Simulation summary

optB88-vdW//rev-vdW-DF2 predicts that the reaction MoCl2* → MoCl* + Cl* on Mo(110) precovered with 7.1 Cl per nm² (1.12 nm² cell) (remark: the same calculation in rev-vdW-DF2 missed its lab check on clean surfaces' barriers; the layer rearranges into a higher form than its reference, and a lower one may exist; the saddle has no imaginary mode on a rigid slab) has an activation barrier from the adsorbed reactant of 0.60 eV and a reverse activation barrier from the separately adsorbed products of 0.52 eV.